DFT results

Task: estimate the TASK result for interstitial O near the interface of amorphous Al2O3 on amorphous InGa3Zn2O8 (5.8 Å into the amorphous InGa3Zn2O8 from interface 1, bonded to 1 O at charge +2, bonded to 1 Ga + 2 In + 1 Zn at charge -2) (remark: one site in one model; a metastable level in HSE06; the glass itself may hold the carrier; the defect moves or rebonds away from this site; its depth differs with its charge; the same calculation in HSE06 missed its lab check).
Answer: E(0/-1) − EV, with EV of amorphous InGa3Zn2O8 0.81 eV and E(-1/-2) − EV, with EV of amorphous InGa3Zn2O8 0.26 eV